Simulation summary

- 4H-SiC (P63mc), Pt on Si's site, 4H polytype, charge -2, spin 1, on the hexagonal site of Si, about C3v symmetry, nucleus: Pt with 4 C at 2.09 to 2.13 Å, part of the defect and with the most spin: DD-PBE0 on HSE06 geometries (remark: transition-metal guests' couplings missed their lab check; the ground state is unsure; much of the isotropic part may be the PAW potential's error; the orbital term is left out, and may be large) ¹⁹⁵Pt isotropic hyperfine constant -402 MHz